With r2SCAN+rVV10//rev-vdW-DF2, we obtain for H adlayer on the Rh(100) surface (periodic surface cell of 1.16 square nanometres) an average formation energy per adsorbate at a coverage of 0.9 nm⁻², relative to gas-phase H<sub>2</sub> of -0.64 eV, an average formation energy per adsorbate at a coverage of 2.6 nm⁻², relative to gas-phase H<sub>2</sub> of -0.65 eV, an average formation energy per adsorbate at a coverage of 5.2 nm⁻², relative to gas-phase H<sub>2</sub> of -0.65 eV, an average formation energy per adsorbate at a coverage of 7.7 nm⁻², relative to gas-phase H<sub>2</sub> of -0.63 eV, an average formation energy per adsorbate at a coverage of 10.3 nm⁻², relative to gas-phase H<sub>2</sub> of -0.62 eV and an average formation energy per adsorbate at a coverage of 13.8 nm⁻², relative to gas-phase H<sub>2</sub> of -0.62 eV.
Calculations on an adlayer of EtCp on Ir(100) (1.86 nm² cell) with RPBE//rev-vdW-DF2 (remark: not checked against measurements; a forced packing, past saturation) yield an adsorbate formation energy averaged over the layer, 3.2 nm⁻², with chemical potentials set by CH<sub>4</sub>(g) and H<sub>2</sub>(g) of 7.75 eV and an adsorbate formation energy averaged over the layer, 3.8 nm⁻², with chemical potentials set by CH<sub>4</sub>(g) and H<sub>2</sub>(g) of 8.26 eV.